We ran TASK on ZnHgCd2STe3 [Amm2] and found that its electron effective mass is 0.14 m_e.
We ran r2SCAN meta-GGA on Cs2Ba2BiSb [P-4m2] and found that its electron effective mass is 0.24 m_e.
When Sr5Se2S2Te [Cm] is calculated with r2SCAN meta-GGA (remark: doubtful), the electron effective mass is 0.40 m_e.
When AlAuZr [F-43m] is calculated with DFT-LDA, the electron effective mass is 0.30 m_e.